r²SCAN run on Cl as an interstitial at the interface of Si on Si0.75Ge0.25(001), 1.66×10¹⁴ per cm² (remark: the alloy is an ordered stand-in) finished: impurity segregation energy (interface minus bulk Si₀.₇₅Ge₀.₂₅) = -0.05 eV, E_seg (from bulk Si) = -0.03 eV, partition energy ΔE (in Si − in Si₀.₇₅Ge₀.₂₅) = -0.02 eV
r²SCAN run on interfacial selenium impurity on silicon lattice sites, PtSi(110) on Si(111), impurity sheet density 1.3×10¹⁴ cm⁻² (remark: an idealized interface; this method failed its lab check) finished: E_seg (from bulk Si) = -1.95 eV, impurity segregation energy (interface minus bulk PtSi) = -2.42 eV, energy to move the dopant from the silicon interior to the PtSi interior = 0.47 eV, ΔφBn, doped minus clean interface = -0.06 eV
r²SCAN run on interfacial indium impurity on silicon lattice sites, Ti₅Si₃(101̄1) on Si(001), impurity sheet density 1.69×10¹⁴ cm⁻² (remark: another sort of site lies lower; the contact is strongly strained; an idealized interface; this method failed its lab check) finished: E_seg (from bulk Si) = -1.38 eV, impurity segregation energy (interface minus bulk Ti₅Si₃) = -2.37 eV, energy to move the dopant from the silicon interior to the Ti₅Si₃ interior = 0.99 eV
r²SCAN run on W in place of Ti at the interface of TiSi(111) on Si(001), 0.56×10¹⁴ per cm² (remark: an idealized interface; this method failed its lab check) finished: impurity segregation energy (interface minus bulk TiSi) = -0.51 eV, ΔφBn, doped minus clean interface = -0.03 eV
r²SCAN run on indium replacing germanium or silicon at the interface of C49-TiSi₂(010) on Si₀.₅Ge₀.₅(001), impurity sheet density 1.62×10¹⁴ cm⁻² (remark: a nearly equal site gives another shift; an idealized interface; this method failed its lab check) finished: impurity segregation energy (interface minus bulk Si₀.₅Ge₀.₅) = -0.96 eV, segregation energy from bulk C49-TiSi₂ = -1.34 eV, partition energy between C49-TiSi₂ and Si₀.₅Ge₀.₅ (E in C49-TiSi₂ minus E in Si₀.₅Ge₀.₅) = 0.38 eV
r²SCAN run on In_Si substitutional impurity at the NiSi(001)∥Si(001) interface, impurity sheet density 1.12×10¹⁴ cm⁻² (remark: the contact is strongly strained; an idealized interface; this method failed its lab check) finished: E_seg (from bulk Si) = -1.49 eV, impurity segregation energy (interface minus bulk NiSi) = -1.00 eV, energy to move the dopant from the silicon interior to the NiSi interior = -0.49 eV
r²SCAN run on C_Ge or C_Si substitutional defect at the PtSi(110)/Si₀.₅Ge₀.₅(111) interface, impurity sheet density 1.25×10¹⁴ cm⁻² (remark: another sort of site lies lower; an idealized interface; this method failed its lab check) finished: impurity segregation energy (interface minus bulk Si₀.₅Ge₀.₅) = -1.43 eV, impurity segregation energy (interface minus bulk PtSi) = -3.83 eV, partition energy E_part (in PtSi − in Si₀.₅Ge₀.₅) = 2.40 eV
HSE run on Ge_Si substitutional impurity at the TiN(001)∥Si(001) interface, impurity sheet density 1.35×10¹⁴ cm⁻² (remark: an idealized interface; the same calculation in r2SCAN failed its lab check) finished: E_seg (from bulk Si) = -0.15 eV
r²SCAN run on B in place of Si at the interface of C49-TiSi2(021) on Si(110), 1.19×10¹⁴ per cm² (remark: the contact is strongly strained; the reference site may not be converged; an idealized interface; this method failed its lab check) finished: E_seg (from bulk Si) = -0.88 eV, segregation energy from bulk C49-TiSi₂ = -0.38 eV, ΔE_part = E(in C49-TiSi₂) − E(in Si) = -0.50 eV
r²SCAN run on Pt in place of Ti at the interface of TiSi(010) on Si(110), 0.8×10¹⁴ per cm² (remark: another sort of site lies lower; a nearly equal site gives another shift; the contact is strongly strained; an idealized interface; this method failed its lab check) finished: impurity segregation energy (interface minus bulk TiSi) = -0.97 eV
r²SCAN run on In_Si substitutional defect at the interface of beta-Si₃N₄ on Si(111), impurity sheet density 1.95×10¹⁴ cm⁻² (remark: the reference site may not be converged; an idealized interface; this method failed its lab check) finished: E_seg (from bulk Si) = -0.84 eV
r²SCAN run on fluorine interstitial at the TiSi(010)/Si(110) interface, impurity sheet density 0.8×10¹⁴ cm⁻² (remark: another sort of site lies lower; the contact is strongly strained; an idealized interface; this method failed its lab check) finished: E_seg (from bulk Si) = -1.85 eV, impurity segregation energy (interface minus bulk TiSi) = -2.95 eV